Computed values

crystal & space group & system & functional & remark & result & experiment \\
\hline
Cd5HgSeTe5 & P3m1 & neutral Cd vacancy (site 4 of 5), 36-atom cell & DFT-HSE06 & doubtful & net spin magnetisation per cell 0.500 Bohr magnetons; largest atomic spin magnetic moment 0.081 Bohr magnetons & - \\
ordered LaP$_{0.5}$As$_{0.5}$ & R$\bar{3}$m & (11$\bar{2}$0) face, film thickness 4.3 Å & MVS & - & electron affinity 2.26 eV & - \\
VPtS2Se2 & C2/m & sheet, 1 layer & DFT (LDA) & doubtful & work function φ 5.62 eV & - \\
lead(II) sulfide (PbS) & P2$_{1}$/m & (010) face, film thickness 4.0 Å & EV93 & - & electron affinity 2.56 eV & PbS (Fm-3m): electron affinity 4.6 eV (300 K) \\
NiAl$_{4}$ & I4/mmm & - & DFT-PBEsol & - & density of electronic states g(E) within roughly 0.2 eV on either side of the Fermi level 0.334 states/eV per atom & - \\
Fe$_{8}$N & - & (101) film, thickness ≈ 8 Å & DFT-PBEsol & - & work function φ 4.96 eV & - \\
La2PdGa & P4/mmm & - & PBEsol+DMFT & - & calculated E$_{gap}$ 0.00 eV & - \\
CaCd$_{2}$TeO$_{6}$ & R3 & - & DFT-HSE06 & - & calculated E$_{gap}$ 3.36 eV & - \\
K$_{3}$H$_{2}$F & I4/mmm & neutral H vacancy (VH), supercell size: 30 atoms & r2SCAN+rVV10 & - & net spin magnetisation per cell 1 Bohr magnetons; largest atomic spin magnetic moment 0.022 Bohr magnetons & - \\
InAlS2 & Pnma & - & LAK & doubtful: it includes the strain energy of another functional's geometry & ΔE$_{f}$ -0.97 eV/atom & - \\
Ag5PdAl9 & R3 & - & DFT-HSE06 & - & calculated E$_{gap}$ 0.00 eV & - \\
K$_{2}$In$_{2}$I$_{5}$Br & P1 & - & DFT-PBEsol & - & atomic volume 41.4 Å^3/atom & - \\
LaNiBi & F$\bar{4}$3m & (110) face, film thickness 9.4 Å & DFT-HSE06 & - & ionization potential 3.44 eV & - \\
CaMgCu & P2$_{1}$/c & Mg-site Li (LiMg), 1 of 8 replaced & optB88-vdW & - & density of electronic states g(E) within roughly 0.4 eV on either side of the Fermi level 0.560 states/eV per atom & - \\
W$_{3}$VS$_{7}$Se & P3m1 & neutral W vacancy (Vac$_{\mathrm{W}}$) (site 3 of 3), relative to the pure elements, supercell of 36 atoms & r2SCAN+D3(BJ) & - & formation enthalpy 5.67 eV & - \\
Ti$_{4}$SnC$_{2}$Se & P$\bar{6}$m2 & - & DFT (LDA) & - & density of electronic states g(E) within roughly 0.2 eV on either side of the Fermi level 0.451 states/eV per atom & - \\